DFT results

When RbK5P2 (P3m1, No. 156) is calculated with r2SCAN (remark: doubtful), the m_h* (harmonic average over directions) is 1.787 mₑ.
We ran PET-OMat-S (machine-learned potential) on ZnCdW2Se8 (P2) and found that its mean atomic volume is 23.1 Å^3/atom.
When the (010) Ta2Co3Cu3 surface (Cm, No. 8) (5.4 Å thick) is calculated with HISS, the work function φ is 4.33 eV.
When Be3HgTe2S2 (Cmm2) is calculated with HSE06, the E_f is -0.53 eV atom⁻¹.
We ran HSE06 on a N_O center in Rb2PuO2Cl4 (C2/m, No. 12) (12.5% N-doped) (remark: doubtful) and found that its calculated widest gap in the density of states around E_F is 2.344 eV and its calculated occupied-unoccupied gap is 2.344 eV.
When Zr3N4 (R-3m) is calculated with HSE06, the E_f is -1.64 eV atom⁻¹.
We ran r2SCAN on the (11-20) surface of CoAl (P3m1) (5.3 Å film) and found that its net magnetization is 0.83 μB/atom.
We ran HSE06 on a (100)-oriented surface of zinc selenide (ZnSe) (Pmmn, No. 59) (6.0 Å thick) and found that its calculated energy gap is 2.89 eV. In the lab, bulk ZnSe (F-43m) shows a band gap of 2.67 eV (300 K, direct).
We ran PBEsol on RhPtNiAl3 (P4mm, No. 99) and found that its a-axis lattice constant is 2.933 angstrom and its c-axis lattice parameter is 9.123 angstrom.
When Ta6Mo (R-3, No. 148) is calculated with HISS, the calculated energy gap is 0.00 eV.
When an Y_Ba center in tetragonal perovskite barium titanate (1 out of 8) is calculated with rev-vdW-DF2 (remark: doubtful: it includes the strain energy of another functional's geometry), the substitution energy is -0.36 eV.
We ran PBEsol on Ta3In (P4/mmm) and found that its calculated energy gap is 0.00 eV.